With r2SCAN, we obtain for tetragonal Rh₂Ti₂La [#139] a mean atomic volume of 19.9 Å^3/atom. With HSE06, we obtain for tetragonal ZnMgSi₂P₄ [#82] a calculated min. direct gap of 2.02 eV. Calculations on orthorhombic CsGe₃As₃ [#62] with r2SCAN+rVV10 yield a bulk modulus B of 25 GPa. With PBEsol+DMFT at 600 K with U = 3 eV and a fixed double counting, paramagnetic, we obtain for cubic Cu₃Zr₃O [#227] (u: 3.0, double counting: fixed, bands: pbesol, kelvin: 600) a PM-state E_gap (DMFT) of 0.0 eV, a ratio of the DMFT effective mass to the band mass of 1.00, a DMFT-calculated electronic heat capacity coefficient per f.u. of 11.9 mJ/(mol K²), a largest dynamically screened local magnetic moment along a single axis in the paramagnetic phase (DMFT) of 0.01 μB and a max. local √⟨m_z²⟩ (DMFT) of 0.50 μB. Calculations on rhombohedral Co₂Fe₁₅Nd₂ [#166] (u: 7.1, double counting: fixed, bands: r2scan, kelvin: 600) with r2SCAN+DMFT at 600 K with U = 7.1 eV and a fixed double counting (remark: 4f levels left out) yield a proportion of states on the magnetic ions at the poorer edge of the DMFT band gap, defined as 0 if the gap is absent or set by a broad band of 0.00 %. With r2SCAN+D4, we obtain for zinc blende gallium bismuthide a shear modulus of elasticity of 24 GPa and a Young's modulus of 61 GPa. Calculations on rock salt titanium carbide (double counting: fixed, bands: r2scan, kelvin: 600) with r2SCAN+DMFT at 600 K with a fixed double counting, paramagnetic yield a PM-state E_gap (DMFT) of 0.0 eV, a ratio of the DMFT effective mass to the band mass of 1.04, a long-time local moment from DMFT of 0.00 μB and an instantaneous local moment (DFT+DMFT) of 1.469 μB. With r2SCAN, we obtain for α-zirconium [#194] (treated as non-magnetic) an E_f of 0.01 eV atom⁻¹.